Relaxed structures from a DFT study of the etch step *NH2 + *NH → *N + NH3(g) (NH3 forming from NH2 and a neighbouring NH; once the site has reacted with 3 HF) on bare TiN(100)

They can include metastable forms and reference structures, such as a clean host or a free molecule. Learned potentials proposed many of the starting structures, and made any amorphous part.

A slab (F3H3N52Ti52), relaxed in r2SCAN+rVV10 with the first 52 atoms held:
110
Lattice="10.77 0 0 0 10.77 0 0 0 22.5" pbc="T T F"
N 0 0 6
Ti 2.071 0.414 6
N 4.142 0.828 6
Ti 6.213 1.243 6
N 8.285 1.657 6
Ti 10.356 2.071 6
N 1.657 2.485 6
Ti 3.728 2.9 6
N 5.799 3.314 6
Ti 7.87 3.728 6
N 9.941 4.142 6
Ti 1.243 4.557 6
N 3.314 4.971 6
Ti 5.385 5.385 6
N 7.456 5.799 6
Ti 9.527 6.213 6
N 0.828 6.628 6
Ti 2.9 7.042 6
N 4.971 7.456 6
Ti 7.042 7.87 6
N 9.113 8.285 6
Ti 0.414 8.699 6
N 2.485 9.113 6
Ti 4.557 9.527 6
N 6.628 9.941 6
Ti 8.699 10.356 6
Ti 0 0 8.112
N 2.071 0.414 8.112
Ti 4.142 0.828 8.112
N 6.213 1.243 8.112
Ti 8.285 1.657 8.112
N 10.356 2.071 8.112
Ti 1.657 2.485 8.112
N 3.728 2.9 8.112
Ti 5.799 3.314 8.112
N 7.87 3.728 8.112
Ti 9.941 4.142 8.112
N 1.243 4.557 8.112
Ti 3.314 4.971 8.112
N 5.385 5.385 8.112
Ti 7.456 5.799 8.112
N 9.527 6.213 8.112
Ti 0.828 6.628 8.112
N 2.9 7.042 8.112
Ti 4.971 7.456 8.112
N 7.042 7.87 8.112
Ti 9.113 8.285 8.112
N 0.414 8.699 8.112
Ti 2.485 9.113 8.112
N 4.557 9.527 8.112
Ti 6.628 9.941 8.112
N 8.699 10.356 8.112
Ti 2.072 0.382 10.218
Ti 6.182 1.249 10.198
N 8.273 1.661 10.223
Ti 10.358 2.052 10.219
N 1.652 2.479 10.247
Ti 3.727 2.864 10.211
N 5.795 3.319 10.226
Ti 7.867 3.745 10.205
N 9.94 4.144 10.236
Ti 1.239 4.579 10.213
N 3.316 4.967 10.234
Ti 5.389 5.38 10.209
N 7.469 5.811 10.235
Ti 9.556 6.244 10.224
Ti 2.874 7.056 10.208
N 4.978 7.46 10.236
Ti 7.067 7.876 10.209
Ti 0.432 8.684 10.194
Ti 4.518 9.549 10.204
N 6.62 9.942 10.225
Ti 8.72 10.349 10.21
N 4.127 0.823 10.284
N 0.834 6.629 10.273
N 9.127 8.29 10.268
N 2.481 9.105 10.294
N 0.006 10.758 10.28
Ti 8.236 1.693 12.201
Ti 1.636 2.546 12.22
Ti 5.799 3.347 12.219
Ti 9.904 4.139 12.221
Ti 3.348 4.978 12.214
Ti 7.474 5.796 12.227
Ti 5.024 7.409 12.213
Ti 6.618 9.948 12.201
Ti 10.605 0.047 12.338
N 6.211 1.266 12.349
N 3.728 2.916 12.332
N 2.932 7.023 12.337
Ti 9.052 8.296 12.347
N 4.586 9.503 12.324
N 8.6 10.418 12.3
N 10.327 2.064 12.374
N 7.863 3.743 12.376
N 1.25 4.531 12.36
N 5.403 5.383 12.376
N 9.537 6.237 12.364
N 7.066 7.876 12.378
N 1.994 0.393 12.479
Ti 4.244 0.891 12.482
Ti 0.855 6.453 12.502
Ti 2.689 9.021 12.455
H 2.126 0.296 13.496
N 10.277 9.282 13.804
F 2.348 9.105 14.245
F 4.089 0.859 14.302
F 0.824 6.689 14.298
H 0.265 8.808 14.288
H 9.649 9.658 14.515

A slab (F3H3N52Ti52), relaxed in r2SCAN+rVV10 with the first 52 atoms held:
110
Lattice="10.77 0 0 0 10.77 0 0 0 22.5" pbc="T T F"
N 0 0 6
Ti 2.071 0.414 6
N 4.142 0.828 6
Ti 6.213 1.243 6
N 8.285 1.657 6
Ti 10.356 2.071 6
N 1.657 2.485 6
Ti 3.728 2.9 6
N 5.799 3.314 6
Ti 7.87 3.728 6
N 9.941 4.142 6
Ti 1.243 4.557 6
N 3.314 4.971 6
Ti 5.385 5.385 6
N 7.456 5.799 6
Ti 9.527 6.213 6
N 0.828 6.628 6
Ti 2.9 7.042 6
N 4.971 7.456 6
Ti 7.042 7.87 6
N 9.113 8.285 6
Ti 0.414 8.699 6
N 2.485 9.113 6
Ti 4.557 9.527 6
N 6.628 9.941 6
Ti 8.699 10.356 6
Ti 0 0 8.112
N 2.071 0.414 8.112
Ti 4.142 0.828 8.112
N 6.213 1.243 8.112
Ti 8.285 1.657 8.112
N 10.356 2.071 8.112
Ti 1.657 2.485 8.112
N 3.728 2.9 8.112
Ti 5.799 3.314 8.112
N 7.87 3.728 8.112
Ti 9.941 4.142 8.112
N 1.243 4.557 8.112
Ti 3.314 4.971 8.112
N 5.385 5.385 8.112
Ti 7.456 5.799 8.112
N 9.527 6.213 8.112
Ti 0.828 6.628 8.112
N 2.9 7.042 8.112
Ti 4.971 7.456 8.112
N 7.042 7.87 8.112
Ti 9.113 8.285 8.112
N 0.414 8.699 8.112
Ti 2.485 9.113 8.112
N 4.557 9.527 8.112
Ti 6.628 9.941 8.112
N 8.699 10.356 8.112
Ti 2.044 0.404 10.217
N 4.126 0.815 10.24
Ti 6.198 1.243 10.226
N 8.285 1.658 10.234
Ti 10.39 2.057 10.209
Ti 3.699 2.875 10.208
N 5.795 3.309 10.228
Ti 7.876 3.733 10.204
N 9.945 4.15 10.243
Ti 1.253 4.555 10.211
N 3.32 4.968 10.223
Ti 5.393 5.374 10.2
N 7.47 5.8 10.229
Ti 9.549 6.253 10.223
Ti 2.874 7.051 10.209
N 4.983 7.452 10.225
Ti 7.087 7.873 10.198
Ti 0.391 8.713 10.192
Ti 4.533 9.523 10.218
N 6.626 9.938 10.233
Ti 8.721 10.344 10.208
N 10.765 -0.001 10.296
N 1.655 2.481 10.289
N 0.828 6.637 10.267
N 9.12 8.294 10.275
N 2.47 9.112 10.28
Ti 4.214 0.831 12.228
Ti 8.208 1.687 12.217
Ti 5.803 3.322 12.218
Ti 9.924 4.155 12.225
Ti 3.356 4.97 12.204
Ti 7.469 5.764 12.217
Ti 5.017 7.423 12.2
Ti 6.623 9.956 12.215
N 10.317 2.101 12.324
N 3.75 2.897 12.33
Ti 0.866 6.574 12.342
N 3.002 6.977 12.301
N 7.032 7.862 12.345
Ti 2.588 8.979 12.337
N 8.672 10.371 12.337
N 6.201 1.246 12.398
N 7.866 3.734 12.374
N 1.246 4.591 12.366
N 5.409 5.369 12.365
N 9.547 6.232 12.36
N 4.553 9.499 12.375
Ti 10.604 0.164 12.451
N 2.076 0.348 12.479
Ti 1.671 2.614 12.485
Ti 8.951 8.242 12.507
H 1.937 0.419 13.497
N 1.298 8.086 13.798
F 0.042 10.641 14.241
F 1.714 2.463 14.304
F 9.164 8.302 14.303
H 0.57 8.603 14.285
H 1.883 7.643 14.507

A slab (F3N51Ti52), relaxed in r2SCAN+rVV10 with the first 52 atoms held:
106
Lattice="10.77 0 0 0 10.77 0 0 0 22.5" pbc="T T F"
N 0 0 6
Ti 2.071 0.414 6
N 4.142 0.828 6
Ti 6.213 1.243 6
N 8.285 1.657 6
Ti 10.356 2.071 6
N 1.657 2.485 6
Ti 3.728 2.9 6
N 5.799 3.314 6
Ti 7.87 3.728 6
N 9.941 4.142 6
Ti 1.243 4.557 6
N 3.314 4.971 6
Ti 5.385 5.385 6
N 7.456 5.799 6
Ti 9.527 6.213 6
N 0.828 6.628 6
Ti 2.9 7.042 6
N 4.971 7.456 6
Ti 7.042 7.87 6
N 9.113 8.285 6
Ti 0.414 8.699 6
N 2.485 9.113 6
Ti 4.557 9.527 6
N 6.628 9.941 6
Ti 8.699 10.356 6
Ti 0 0 8.112
N 2.071 0.414 8.112
Ti 4.142 0.828 8.112
N 6.213 1.243 8.112
Ti 8.285 1.657 8.112
N 10.356 2.071 8.112
Ti 1.657 2.485 8.112
N 3.728 2.9 8.112
Ti 5.799 3.314 8.112
N 7.87 3.728 8.112
Ti 9.941 4.142 8.112
N 1.243 4.557 8.112
Ti 3.314 4.971 8.112
N 5.385 5.385 8.112
Ti 7.456 5.799 8.112
N 9.527 6.213 8.112
Ti 0.828 6.628 8.112
N 2.9 7.042 8.112
Ti 4.971 7.456 8.112
N 7.042 7.87 8.112
Ti 9.113 8.285 8.112
N 0.414 8.699 8.112
Ti 2.485 9.113 8.112
N 4.557 9.527 8.112
Ti 6.628 9.941 8.112
N 8.699 10.356 8.112
Ti 0.414 8.698 10.095
Ti 2.066 0.372 10.239
N 4.139 0.826 10.237
Ti 6.213 1.244 10.214
N 8.285 1.652 10.236
Ti 10.355 2.072 10.226
N 1.66 2.478 10.235
Ti 3.73 2.896 10.211
N 5.799 3.314 10.229
Ti 7.867 3.732 10.212
N 9.938 4.15 10.234
Ti 1.245 4.555 10.226
N 3.314 4.976 10.236
Ti 5.386 5.383 10.213
N 7.459 5.801 10.237
Ti 9.532 6.256 10.239
Ti 2.879 7.076 10.241
N 4.974 7.455 10.239
Ti 7.054 7.875 10.213
Ti 4.546 9.523 10.213
N 6.626 9.942 10.239
Ti 8.72 10.321 10.24
N 0.828 6.635 10.262
N 9.127 8.288 10.314
N 2.472 9.109 10.314
N 0.001 10.762 10.263
Ti 4.152 0.872 12.231
Ti 8.242 1.676 12.227
Ti 1.681 2.525 12.228
Ti 5.798 3.314 12.227
Ti 9.919 4.103 12.228
Ti 3.355 4.952 12.228
Ti 7.447 5.755 12.231
Ti 4.995 7.425 12.23
Ti 6.604 9.973 12.23
Ti 10.734 0.198 12.262
Ti 0.865 6.43 12.262
F 0.415 8.698 12.324
N 2.054 0.41 12.36
N 6.214 1.252 12.387
N 10.346 2.084 12.41
N 3.736 2.898 12.386
N 7.862 3.729 12.386
N 1.253 4.543 12.411
N 5.385 5.376 12.386
N 9.544 6.217 12.36
N 2.883 7.037 12.363
N 7.02 7.858 12.407
N 4.58 9.54 12.407
N 8.716 10.361 12.363
Ti 8.899 8.246 12.526
Ti 2.699 9.152 12.527
F 9.302 8.324 14.298
F 2.297 9.073 14.298

A slab (F3N51Ti52), relaxed in r2SCAN+rVV10 with the first 52 atoms held:
106
Lattice="10.77 0 0 0 10.77 0 0 0 22.5" pbc="T T F"
N 0 0 6
Ti 2.071 0.414 6
N 4.142 0.828 6
Ti 6.213 1.243 6
N 8.285 1.657 6
Ti 10.356 2.071 6
N 1.657 2.485 6
Ti 3.728 2.9 6
N 5.799 3.314 6
Ti 7.87 3.728 6
N 9.941 4.142 6
Ti 1.243 4.557 6
N 3.314 4.971 6
Ti 5.385 5.385 6
N 7.456 5.799 6
Ti 9.527 6.213 6
N 0.828 6.628 6
Ti 2.9 7.042 6
N 4.971 7.456 6
Ti 7.042 7.87 6
N 9.113 8.285 6
Ti 0.414 8.699 6
N 2.485 9.113 6
Ti 4.557 9.527 6
N 6.628 9.941 6
Ti 8.699 10.356 6
Ti 0 0 8.112
N 2.071 0.414 8.112
Ti 4.142 0.828 8.112
N 6.213 1.243 8.112
Ti 8.285 1.657 8.112
N 10.356 2.071 8.112
Ti 1.657 2.485 8.112
N 3.728 2.9 8.112
Ti 5.799 3.314 8.112
N 7.87 3.728 8.112
Ti 9.941 4.142 8.112
N 1.243 4.557 8.112
Ti 3.314 4.971 8.112
N 5.385 5.385 8.112
Ti 7.456 5.799 8.112
N 9.527 6.213 8.112
Ti 0.828 6.628 8.112
N 2.9 7.042 8.112
Ti 4.971 7.456 8.112
N 7.042 7.87 8.112
Ti 9.113 8.285 8.112
N 0.414 8.699 8.112
Ti 2.485 9.113 8.112
N 4.557 9.527 8.112
Ti 6.628 9.941 8.112
N 8.699 10.356 8.112
Ti 0.394 8.712 10.097
Ti 2.038 0.391 10.235
N 4.137 0.829 10.236
Ti 6.217 1.246 10.212
N 8.285 1.65 10.239
Ti 10.357 2.05 10.211
N 1.659 2.48 10.234
Ti 3.731 2.902 10.213
N 5.8 3.315 10.228
Ti 7.868 3.732 10.213
N 9.939 4.141 10.237
Ti 1.242 4.549 10.224
N 3.313 4.973 10.235
Ti 5.383 5.385 10.212
N 7.458 5.801 10.236
Ti 9.533 6.255 10.236
N 4.974 7.457 10.236
Ti 7.055 7.875 10.213
Ti 4.56 9.528 10.226
N 6.637 9.946 10.238
Ti 8.744 10.327 10.238
N 0.826 6.639 10.264
Ti 2.882 7.052 10.25
N 9.123 8.286 10.311
N 2.473 9.109 10.263
N 0.004 10.758 10.311
Ti 4.163 0.872 12.226
Ti 8.234 1.677 12.227
Ti 1.687 2.519 12.228
Ti 5.795 3.32 12.227
Ti 9.916 4.11 12.223
Ti 3.348 4.963 12.233
Ti 7.446 5.754 12.228
Ti 4.99 7.434 12.232
Ti 6.584 9.973 12.229
Ti 0.855 6.426 12.26
Ti 2.683 9.158 12.26
N 8.7 10.356 12.344
N 2.078 0.4 12.35
N 6.212 1.256 12.384
N 10.34 2.094 12.399
N 3.734 2.903 12.384
N 7.859 3.73 12.386
N 1.249 4.537 12.409
N 5.381 5.381 12.389
N 9.541 6.212 12.354
N 2.863 7.065 12.418
N 7.014 7.863 12.399
F 0.465 8.663 12.365
N 4.571 9.543 12.412
Ti 10.723 0.218 12.535
Ti 8.888 8.256 12.536
F 9.224 8.235 14.312
F 0.091 10.683 14.311
